Compound	Symmetry	System	Method	Remark	Net moment [μB per atom]
WCrO$_{4}$	Cmmm	(010) face, 13.4 Å film	HSE06 hybrid DFT	not the ground state	0.58